When Bi substituting for Si in Ag2CdSiSe2Te2 [C2] (1 in 4) is calculated with r²SCAN, the lattice parameter a is 13.90 Å, the b is 6.125 Å, the length of lattice vector c is 6.102 Å, the avg. dopant–NN distance (4 neighbors) is 2.837 Å and the lattice volume change on a per-atom basis is 3.114 %.